Simulation summary

When orthorhombic AuAg2Bi2 (Cmce) ((100)-plane biaxial strain: +1.2%) is calculated with DFT (r2SCAN), the lattice constant a is 10.66 Å, the b-axis lattice constant is 8.858 Å, the length of lattice vector c is 5.027 Å, the crystallographic density D_x is 11.63 g cm⁻³, the nearest-neighbor distance averaged over all atoms is 2.927 Å and the shortest center-to-vertex distance in the Ag coordination polyhedron is 2.872 Å.
When CuAu-ordered Ga0.5Al0.5N (P-4m2) (+1.5% uniaxial strain parallel to [001]) is calculated with DFT (PBE), the lattice constant a is 3.152 Å, the length of lattice vector c is 4.529 Å, the crystallographic density D_x is 4.602 g cm⁻³, the nearest-neighbor distance averaged over all atoms is 1.926 Å, the shortest center-to-vertex distance in the Ga coordination polyhedron is 1.972 Å and the distance from Ga to its farthest first-shell neighbor is 1.972 Å.
We ran rev-vdW-DF2 on monoclinic ZrWS4 (P2/m) (P = 0.5 GPa) and found that its lattice constant a is 5.774 Å, its b-axis lattice constant is 3.388 Å, its length of lattice vector c is 5.899 Å, its crystallographic density D_x is 5.804 g cm⁻³, its nearest-neighbor distance averaged over all atoms is 2.460 Å and its shortest center-to-vertex distance in the Zr coordination polyhedron is 2.538 Å.
We ran DFT (PBEsol) on orthorhombic ordered Ga0.5Al0.5P (Pmc21) and found that its lattice constant a is 3.850 Å, its b-axis lattice constant is 6.660 Å, its length of lattice vector c is 6.332 Å, its crystallographic density D_x is 3.245 g cm⁻³, its nearest-neighbor distance averaged over all atoms is 2.358 Å and its shortest center-to-vertex distance in the P coordination polyhedron is 2.355 Å.
When orthorhombic NbMo3S8 (Imm2) ((001)-plane biaxial strain: +1%) is calculated with PBE+D3(BJ), the lattice constant a is 3.221 Å, the b-axis lattice constant is 24.06 Å, the length of lattice vector c is 5.512 Å, the crystallographic density D_x is 4.954 g cm⁻³, the nearest-neighbor distance averaged over all atoms is 2.408 Å and the shortest center-to-vertex distance in the Nb coordination polyhedron is 2.439 Å.
We ran DFT (r2SCAN) on Cu3Se2 (Cmm2) (-3.6% biaxial strain in the (001) plane) and found that its lattice constant a is 8.636 Å, its b-axis lattice constant is 8.637 Å, its length of lattice vector c is 4.533 Å, its crystallographic density D_x is 6.848 g cm⁻³, its nearest-neighbor distance averaged over all atoms is 2.439 Å and its shortest center-to-vertex distance in the Cu coordination polyhedron is 2.429 Å. In experiments on unstrained Cu3Se2 (umangite, P-421m), the density is 6.604 g/cm³ (X-ray density).
We ran DFT (PBEsol) on tetragonal KNbO3 and found that its lattice constant a is 3.970 Å, its length of lattice vector c is 4.060 Å, its crystallographic density D_x is 4.670 g cm⁻³ and its nearest-neighbor distance averaged over all atoms is 2.097 Å. As measured, it has a = 3.997, c = 4.063 Å (tetragonal). As measured, KNbO3 (orthorhombic, Amm2) has a density of 4.617 g/cm³.
We ran DFT (PBEsol) on tetragonal NaBiS2 (I41/amd) ((001)-plane biaxial strain: +2%) and found that its lattice constant a is 5.734 Å, its length of lattice vector c is 11.52 Å, its crystallographic density D_x is 5.192 g cm⁻³, its nearest-neighbor distance averaged over all atoms is 2.807 Å, its shortest center-to-vertex distance in the Bi coordination polyhedron is 2.787 Å and its distance from Bi to its farthest first-shell neighbor is 2.869 Å.